Computed values

## Zn2Ge2P2SbAs in P1, triclinic, ε_biax = +1.6% in the (001) plane
HSE06 results
frequency of the lowest Γ-point optical mode (negative values denote imaginary frequencies): 76.46 cm⁻¹

## Cs2CaBr2I2 in I4/mmm, tetragonal
LDA results
one-third of the trace of the high-frequency dielectric tensor: 3.116
long-wavelength refractive index n∞ averaged over polarisation directions: 1.765
linear birefringence (e-ray index minus o-ray index): 0.016

## Ca2Mg2Au4AlGa in C222, orthorhombic, ε_biax = -4.5% in the (010) plane
HSE06 results
calculated band gap: 0.00 eV

## ZrNi2Cu in P4/mmm
MACE-MPA-0 (machine-learned potential) results
c44: 55.81 GPa
ν (Hill average): 0.353
polycrystalline longitudinal sound velocity: 5.168 km s⁻¹
isotropic aggregate VS: 2.466 km s⁻¹
Debye temperature derived from elastic moduli: 342.1 K

## nickel perrhenate in P-3m1, trigonal
LDA+U results
highest spin magnetic moment among all atomic sites: 1.781 μ_B

## W3SSe5 in P3m1
r2SCAN+rVV10 results
cell volume per atom: 20.3 Å³ per atom

## Cu7Si in Fm-3m, cubic, uniaxial [110] strain of +1%, laterally clamped
PBEsol+D3(BJ) results
calculated band gap: 0.00 eV

## In2S2Se in I41md, tetragonal
PBEsol results
cell volume per atom: 30.5 Å³ per atom

## hexagonal vanadium disilicide, under +0.75% shear between [11-20] and [1-100]
r2SCAN results
DOS within ~0.2 eV of EF: 0.545 states/eV per atom
elastic strain energy: 0.379 meV per atom
τ: 1.294 GPa

## Al3As2N in Cmc21, orthorhombic
PBEsol results
hole effective mass (harmonic mean over directions): 0.495 m_e
Hill-averaged shear modulus GH: 50.53 GPa
E_VRH: 130.0 GPa
Γ-point frequency of the computational cell's topmost phonon branch: 617.0 cm⁻¹
mixing energy relative to AlN and AlAs in the P63mc structure: 119.5 meV per atom
ν (Hill average): 0.286

## MgYSn2 in P4/mmm, tetragonal, under +2.25% shear between [001] and [110]
r2SCAN results
average distance from each atom to its closest neighbor: 3.201 Å
minimum distance from Sn to its nearest neighbors: 3.201 Å
longest Sn–X distance (X = first-shell neighbor): 3.362 Å

## RbK3Na2P2 in P3m1, trigonal
LDA results
formation energy: -0.33 eV per atom

## Ta2CuCS2 in P3m1, trigonal
PBEsol results
basal-plane resistivity scaling figure of merit (ρ0λ): 13.66 10⁻¹⁶ Ω m²
ρ0 × λ (∥ c): 82.16 10⁻¹⁶ Ω m²
ν (Hill average): 0.308
polycrystalline longitudinal sound velocity: 5.393 km s⁻¹
isotropic aggregate VS: 2.840 km s⁻¹
Debye temperature derived from elastic moduli: 390.2 K

## Ag2CdSiSe4 in I-42m, tetragonal
PBEsol results
cell volume per atom: 25.0 Å³ per atom

## Cu2SiO4 in I-42d, tetragonal, ε_biax = -0.8% in the (001) plane
LDA+U results
total magnetic moment per atom: 0.29 Bohr magnetons per atom

## HgMg3Se3Te in P3m1, +2.4% biaxial strain in the (11-20) plane
HSE06 results
cell length a: 4.404 Å
lattice parameter c: 14.33 Å
mass density: 4.509 g/cm³
average distance from each atom to its closest neighbor: 2.650 Å
minimum distance from Hg to its nearest neighbors: 2.692 Å
longest Hg–X distance (X = first-shell neighbor): 2.791 Å

## SrLu2S2H4 in I4/mmm
HSE06 results
cell length a: 3.739 Å
lattice parameter c: 18.84 Å
mass density: 6.377 g/cm³
average distance from each atom to its closest neighbor: 2.443 Å
minimum distance from Sr to its nearest neighbors: 2.406 Å
longest Sr–X distance (X = first-shell neighbor): 2.406 Å

## Ga3BNP3 in Amm2
r2SCAN results
remark: without LO-TO splitting
maximum zone-center phonon frequency (no LO-TO splitting): 735 cm⁻¹

## B3N2P in Imm2, orthorhombic
r2SCAN results
remark: doubtful
hole effective mass (harmonic mean over directions): 0.354 m_e

## CdZn5S4Te2 in Cm, monoclinic
PET-MAD-S 1.6 (machine-learned potential) results
remark: without LO-TO splitting
maximum zone-center phonon frequency (no LO-TO splitting): 316 cm⁻¹

## Mg2SiGeP4 in I-4, tetragonal
PBEsol results
formation energy: -0.36 eV per atom

## BaSrSn2N4 in I-4, tetragonal, uniaxially strained by +0.5% along [110]
PBEsol results
remark: without LO-TO splitting
maximum zone-center phonon frequency (no LO-TO splitting): 654 cm⁻¹

## In3GaAs3P in R3m, rhombohedral
r2SCAN results
cell volume per atom: 26.4 Å³ per atom

## Zr3CdC in Pm-3m, cubic, lattice parameters set to Zr3InC values
PBEsol results
room-temperature resistivity: 32.8 μΩ-cm